compound, case, functional, remark, ¹⁴N HFC principal value A_ii (lowest in magnitude) [MHz], ¹⁴N A-tensor eigenvalue of intermediate magnitude [MHz], largest-magnitude principal component of the nitrogen-14 hyperfine interaction [MHz], core-polarization correction to the ¹⁴N Fermi-contact hyperfine coupling [MHz]
β-silicon nitride, "oxygen-on-nitrogen substitution adjacent to a phosphorus-on-silicon substitution, charge -1, spin 1/2, on the N site with 3 Si at a mean 1.73 Å, about C1 symmetry, nucleus: N with 2 Si at 1.73 to 1.74 Å and 1 P at 1.76 Å, 1.76 Å from the atom with the most spin", HSE, this charge is never the stable one, -1.43, -1.89, 5.77, -2.04